- Sc$_{2}$NSe (space group R$\bar{3}$m): r2SCAN elastic shear modulus 93.8 GPa, E-modulus 228 GPa, Poisson's coefficient ν 0.22, ρ$_{calc}$ 4.93 g/cm^3, inverse volume compressibility 134 GPa, universal anisotropy factor A$_{U}$ 0.05
- layered LiRhO2 (space group R-3m): r2SCAN elastic shear modulus 57.3 GPa, E-modulus 151 GPa, Poisson's coefficient ν 0.31, ρ$_{calc}$ 6.27 g/cm^3, inverse volume compressibility 129 GPa, universal anisotropy factor A$_{U}$ 0.84
- HoCo2Ge2 (space group I4/mmm): r2SCAN elastic shear modulus 73.4 GPa, E-modulus 185 GPa, Poisson's coefficient ν 0.26, ρ$_{calc}$ 9.13 g/cm^3, inverse volume compressibility 126 GPa, universal anisotropy factor A$_{U}$ 0.12
- Ca$_{2}$AgZn$_{2}$P$_{3}$ (space group P6$_{3}$/mmc): r2SCAN elastic shear modulus 42.9 GPa, E-modulus 107 GPa, Poisson's coefficient ν 0.25, ρ$_{calc}$ 4.29 g/cm^3, inverse volume compressibility 70.1 GPa, universal anisotropy factor A$_{U}$ 0.15
- Y3Mg3IrCuZn (space group P-6): r2SCAN elastic shear modulus 25.4 GPa, E-modulus 67.5 GPa, Poisson's coefficient ν 0.33, ρ$_{calc}$ 5.65 g/cm^3, inverse volume compressibility 65.2 GPa, universal anisotropy factor A$_{U}$ 1.2
- MnPtS4 (space group C2/m): r²SCAN+rVV10 elastic shear modulus 26.8 GPa, E-modulus 66.1 GPa, Poisson's coefficient ν 0.23, ρ$_{calc}$ 5.56 g/cm^3, inverse volume compressibility 26.4 GPa, universal anisotropy factor A$_{U}$ 5.5
- BaY$_{2}$ZnS$_{5}$ (space group I4/mcm): r2SCAN elastic shear modulus 38.8 GPa, E-modulus 98.5 GPa, Poisson's coefficient ν 0.27, ρ$_{calc}$ 4.48 g/cm^3, inverse volume compressibility 71.5 GPa, universal anisotropy factor A$_{U}$ 0.16
- C$_{14}$H$_{28}$N$_{2}$O$_{4}$ (space group P$\bar{1}$): r²SCAN+rVV10 elastic shear modulus 5.8 GPa, E-modulus 15.4 GPa, Poisson's coefficient ν 0.33, ρ$_{calc}$ 1.26 g/cm^3, inverse volume compressibility 13.7 GPa, universal anisotropy factor A$_{U}$ 2.1
- TlF3 (space group Pnma): r2SCAN elastic shear modulus 34.7 GPa, E-modulus 90.0 GPa, Poisson's coefficient ν 0.30, ρ$_{calc}$ 8.67 g/cm^3, inverse volume compressibility 65.2 GPa, universal anisotropy factor A$_{U}$ 1.9; vs experimental value: density = 8.65 g/cm³ (298 K)
- InV2O5 (space group Cmcm): r²SCAN+U elastic shear modulus 65.1 GPa, E-modulus 174 GPa, Poisson's coefficient ν 0.33, ρ$_{calc}$ 5.08 g/cm^3, inverse volume compressibility 172 GPa, universal anisotropy factor A$_{U}$ 0.32
- La$_{2}$Ni$_{3}$Cu (space group Fmmm): r2SCAN elastic shear modulus 21.5 GPa, E-modulus 59.5 GPa, Poisson's coefficient ν 0.39, ρ$_{calc}$ 7.35 g/cm^3, inverse volume compressibility 84.4 GPa, universal anisotropy factor A$_{U}$ 0.23
- TlH$_{2}$PO$_{4}$ (thallium dihydrogen phosphate) (space group P2$_{1}$/c): r2SCAN elastic shear modulus 11.5 GPa, E-modulus 30.4 GPa, Poisson's coefficient ν 0.32, ρ$_{calc}$ 4.87 g/cm^3, inverse volume compressibility 27.1 GPa, universal anisotropy factor A$_{U}$ 0.84; vs experimental value: density = 4.726 g/cm³ (monoclinic)
- TaSeS (space group R3m): r²SCAN+rVV10 elastic shear modulus 29.7 GPa, E-modulus 74.3 GPa, Poisson's coefficient ν 0.25, ρ$_{calc}$ 7.68 g/cm^3, inverse volume compressibility 37.5 GPa, universal anisotropy factor A$_{U}$ 5.7
- Bi$_{4}$MnFe$_{3}$O$_{12}$ (space group P1): r²SCAN+U elastic shear modulus 45.8 GPa, E-modulus 120 GPa, Poisson's coefficient ν 0.31, ρ$_{calc}$ 8.27 g/cm^3, inverse volume compressibility 98.7 GPa, universal anisotropy factor A$_{U}$ 2.0
- ordered Hf$_{0.25}$Zr$_{0.75}$As (space group P3m1): r2SCAN elastic shear modulus 71.1 GPa, E-modulus 180 GPa, Poisson's coefficient ν 0.27, ρ$_{calc}$ 7.68 g/cm^3, inverse volume compressibility 128 GPa, universal anisotropy factor A$_{U}$ 0.88
- NpSe$_{3}$ (space group P2$_{1}$/m): r²SCAN+rVV10 elastic shear modulus 16.4 GPa, E-modulus 42.0 GPa, Poisson's coefficient ν 0.28, ρ$_{calc}$ 7.26 g/cm^3, inverse volume compressibility 29.5 GPa, universal anisotropy factor A$_{U}$ 1.5